DFT results

r²SCAN+rVV10 gives W/W(110), single adatom a shortest adatom–W bond length at the global-minimum site of 2.45 angstrom, an adsorption height at the most stable site, measured from the clean surface's topmost atom of 1.83 angstrom, a Bader charge in the most favourable adsorption site of -0.21 e and an unsigned Hirshfeld spin moment of the adatom in its ground-state adsorption site of 0.00 μ_B.